Calculated properties

[r²SCAN+rVV10] orthorhombic Cs1 Fe2 S3 (space group No. 63) (remark: without LO-TO splitting): highest Γ-point phonon frequency = 410 cm⁻¹